Computed values

Task: estimate the r2SCAN result for WFe<sub>2</sub>Mn<sub>3</sub>O<sub>9</sub> in P6<sub>3</sub>cm.
Answer: calculated E<sub>gap</sub> 0.4 eV

Q: What does r2SCANh give for Al<sub>2</sub>ZnS<sub>4</sub> in Pc?
A: The calculated E<sub>gap</sub> is 4.5 eV.
Measurements on Al2ZnS4 (spinel, Fd-3m) find a band gap of 3.42 eV.